Calculated properties

Formula	System	Method	Remark	Surface stress along the cell's 5.18 Å edge (positive if tensile) [N/m]	Surface stress perpendicular to the cell's 5.18 Å edge (positive if tensile) [N/m]	Magnitude of the shear surface stress along the cell's 5.18 Å edge [N/m]
a free-standing (100) film of 6 cation layers cut from monoclinic (P21/c) HfO2	bare	r2SCAN+rVV10	not checked against measurements	0.78	-0.33	0.00